Simulation summary

We ran MACE-MPA-0 (machine-learned potential) on Co₂PtTiGe (space group Amm2) (at 6 gigapascals) (remark: doubtful: it relaxed to a cell whose proportions differ from the given one's by over 8%) and found that its volume is 14.6 Å³ per atom.